Computed values

Formula; Symmetry; Case; Theory; Remark; Result
CoTa₈; I4/mmm; (1 1 0) surface plane, 20.3 Å film; N12; -; density of states within about 0.2 eV of the Fermi level 1.007 states/eV per atom
Pd2AgSn; Fm-3m; -; HSE06; -; "density of states within about 0.2 eV of the Fermi level 0.311 states/eV per atom; mean Fermi velocity 11.57 10⁵ m/s"
N₃Sc₂Zr₂; -; film with its surfaces parallel to the (001) planes, about 11 Å thick (on the ordered crystal's own axes), with Hf for the outermost Zr; mBEEF; -; density of states within about 0.2 eV of the Fermi level 0.484 states/eV per atom
CNbV₂; Cmcm; (0 1 0) surface plane, 13.2 Å film; r2SCAN+D3(BJ)-ATM; -; density of states within about 0.2 eV of the Fermi level 0.667 states/eV per atom
D03 Mg₃Pr; -; -; PBEsol; doubtful; "density of states within about 0.2 eV of the Fermi level 1.716 states/eV per atom; mean Fermi velocity 1.398 10⁵ m/s; spin polarisation near the Fermi level 75.92 %"
Ba3Au4Cu2; C2/m; -; SOGGA; -; density of states within about 0.2 eV of the Fermi level 0.397 states/eV per atom
CaHf₂Ir₂; I4/mmm; -; PBEsol; -; "density of states within about 0.2 eV of the Fermi level 0.647 states/eV per atom; shear modulus (Hill average) 35.09 GPa; Young's modulus (Hill average) 96.69 GPa; elastic constant C11 161.8 GPa; elastic constant C12 118.9 GPa; elastic constant C13 105.0 GPa"
AgAu₂Mn; I-4m2; (1 0 0) surface plane, 6.0 Å film; HSEsol; -; "density of states within about 0.2 eV of the Fermi level 0.324 states/eV per atom; largest spin moment on one atom 4.674 μB"
F₆K₂NaZn; -; film with its surfaces parallel to the (110) planes, about 9 Å thick, with Br for the outermost F; BEEF-vdW; -; density of states within about 0.2 eV of the Fermi level 0.061 states/eV per atom
Al₂Ru₃W; -; film with its surfaces parallel to the (110) planes, about 8 Å thick ({110} on the underlying cubic axes), with Ga for the outermost Al; PBEsol; -; density of states within about 0.2 eV of the Fermi level 0.687 states/eV per atom
CaPt₂ScTi; I-4m2; (1 0 0) surface plane, 8.7 Å film; r2SCAN+SOC; -; density of states within about 0.2 eV of the Fermi level 1.041 states/eV per atom
Cs3PtO4; I4/mmm; (100) surface, 13.5 Å film; SOGGA; -; density of states within about 0.2 eV of the Fermi level 1.491 states/eV per atom
AuCoSn₄; R-3m; -; PBEsol; -; "density of states within about 0.2 eV of the Fermi level 0.430 states/eV per atom; shear modulus (Hill average) 25.67 GPa; Young's modulus (Hill average) 70.34 GPa; elastic constant C11 123.9 GPa; elastic constant C12 72.20 GPa; elastic constant C13 76.57 GPa"
As₂CuPdSr₂; P-6m2; -; r2SCAN+rVV10; -; density of states within about 0.2 eV of the Fermi level 0.229 states/eV per atom
Ca₄PSn; P4/mmm; (1 0 1) surface plane, 12.3 Å film; PBEsol; -; density of states within about 0.2 eV of the Fermi level 0.532 states/eV per atom
GeIn₄S₃; Pmmn; (1 0 0) surface plane, 8.3 Å film; HSE06; -; density of states within about 0.2 eV of the Fermi level 0.265 states/eV per atom